Computed values

Formula  Space group  Theory  Optical dielectric constant calculated with r2SCAN
Na$_5$GaGe$_2$  P2$_1$/m  r2SCAN  11.90